DFT results

* LaNiBi (P6₃/mmc): r2SCAN+rVV10 volumetric mass density 9.14 g/cm^3, cohesion energy 4.60 eV per atom, total DOS at the Fermi energy 0.288 per eV per atom
* Rb2B2As2O7 (R-3m): r2SCAN calculated minimum direct band gap 4.85 eV